| formula | space group | method | result |
|---|---|---|---|
| zircon-type ScVO4 | I41/amd, no. 141 | DFT (r2SCAN) | particle elongation (Gibbs–Wulff construction) 1.28; Wulff shape flatness 1; Wulff area ratio A_{hkl}/A_total for the dominant form 46 %; weighted surface energy of the Wulff shape 0.746 J m⁻²; E_f of a 5 nm nanoparticle -3.065 eV/atom; sphericity (Wulff construction) 0.90 |
| trigonal SrGeTeO6 | P312, no. 149 | DFT (r2SCAN) | enthalpy of formation -2.0 eV/atom |